Ag diffusion along the Σ5 (310)[001] symmetric tilt grain boundary in bcc Mo by GGA-PBEsol (remark: the same calculation in r2SCAN missed its lab check) -> substitutional silver energy relative to the most stable silver state there 0.00 eV, energy of the Ag interstitial/interstitialcy relative to the lowest-energy Ag configuration there 1.79 eV